Simulation summary

SCAN run on SrMgPdGe₂ [I4̄m2] (remark: doubtful: it includes the strain energy of another functional's geometry) finished: formation energy = -0.67 eV/atom
optB88-vdW run on W6PtAg [Pm-3] finished: formation energy = 0.27 eV/atom
DFT (PBEsol) run on Fe5Ga [Cmmm], -0.8% biaxial strain in the (001) plane finished: near-Fermi-level density of states (DOS, window half-width ≈ 0.2 eV) = 0.855 states/eV per atom, spin polarization ratio near the Fermi energy = -8.62 %, highest spin moment of any atom = 2.303 Bohr magnetons, E(ε) − E(0) = 0.609 meV per atom, ⟨σ_∥⟩ (tension positive) = -1.213 GPa
r2SCAN meta-GGA run on Mo₄Se₃ [R3̄m] finished: computed VBM–CBM gap = 0.00 eV
DFT-LDA run on Mg5PdSn [P4/mmm] finished: computed VBM–CBM gap = 0.00 eV
HSE06 hybrid DFT run on NbTaSi₂C₄ [P3m1], -0.8% uniaxial deformation along [112̄0] finished: computed VBM–CBM gap = 0.00 eV
DFT (PBEsol) run on CaCdSi₂N₄ [I4̄] finished: average volume per atom = 11.9 Å^3/atom
PET-OMAD-S (machine-learned potential) run on Ti4Pt4Ge3Si [Amm2] finished: bulk modulus K = 159 GPa